Computed values

When oxygen replacing carbon next to titanium replacing silicon in 4H-silicon carbide in P63mc (4H polytype, charge +1, spin 1/2, on the hexagonal site of C and the quasi-cubic site of Si, about Cs symmetry, nucleus: Si with 4 C at 1.85 to 1.91 Å, 3.23 Å from the atom with the most spin, mean of 2 alike) is calculated with DD-PBE0 on HSE06 geometries, the ∫(ρ↑ − ρ↓) dV over the atom's Voronoi cell is 0.007 electrons.
We ran PBEsol on HSE06 geometries on silicon replacing hafnium next to an oxygen interstitial in o-hafnium dioxide in Pca21 (charge +1, spin 1/2, about C1 symmetry, nucleus: Si with 6 O at 1.72 to 1.89 Å, part of the defect, 1.81 Å from the atom with the most spin) (remark: the electron may be partly the host's own) and found that its ∫(ρ↑ − ρ↓) dV over the atom's Voronoi cell is -0.004 electrons.
We ran PBEsol on HSE06 geometries on titanium replacing hafnium next to yttrium replacing hafnium in HZO (HfZrO4) in Pc (polar orthorhombic phase, Hf and Zr in alternate (001) planes, charge 0, spin 1/2, about C1 symmetry, nucleus: Ti with 7 O at 1.87 to 2.35 Å, part of the defect, 2.14 Å from the atom with the most spin) (remark: a lower, rearranged state exists) and found that its ∫(ρ↑ − ρ↓) dV over the atom's Voronoi cell is -0.022 electrons.
We ran r2SCAN on HSE06 geometries on aluminum replacing zirconium next to aluminum replacing zirconium in m-zirconium oxide (charge -1, spin 1/2, about C1 symmetry, nucleus: Zr with 7 O at 2.09 to 2.25 Å, 3.42 Å from the atom with the most spin) (remark: this charge is never the stable one) and found that its ∫(ρ↑ − ρ↓) dV over the atom's Voronoi cell is -0.003 electrons.
We ran PBEsol on HSE06 geometries on a substitutional silver impurity next to a hydrogen interstitial defect in silicon-I (charge 0, spin 1, about C3v symmetry, nucleus: Si with 4 Si at 2.33 to 2.36 Å, 2.33 Å from the atom with the most spin, mean of 6 alike) (remark: not fully relaxed) and found that its ∫(ρ↑ − ρ↓) dV over the atom's Voronoi cell is 0.034 electrons.
We ran DD-PBE0 on HSE06 geometries on a gallium-on-arsenic antisite defect next to nitrogen replacing arsenic in ZB gallium(III) arsenide (charge 0, spin 1, about Cs symmetry, nucleus: Ga with 4 Ga at 2.44 to 2.59 Å, part of the defect and with the most spin) (remark: the ground state is unsure) and found that its ∫(ρ↑ − ρ↓) dV over the atom's Voronoi cell is 0.472 electrons.
When zinc replacing tin next to zinc replacing tin in rutile stannic oxide in P42/mnm (charge -3, spin 1/2, about Cs symmetry, nucleus: Sn with 6 O at 2.00 to 2.08 Å, 4.66 Å from the atom with the most spin) is calculated with DD-PBE0 on HSE06 geometries, the ∫(ρ↑ − ρ↓) dV over the atom's Voronoi cell is -0.001 electrons.
We ran r2SCAN on HSE06 geometries on aluminum replacing silicon next to fluorine replacing oxygen in zircon-type hafnium orthosilicate (charge -1, spin 1/2, about Cs symmetry, nucleus: O with 1 Si at 1.63 Å and 2 Hf at 2.11 to 2.25 Å, 4.35 Å from the atom with the most spin, mean of 2 alike) (remark: this charge is never the stable one) and found that its ∫(ρ↑ − ρ↓) dV over the atom's Voronoi cell is 0.001 electrons.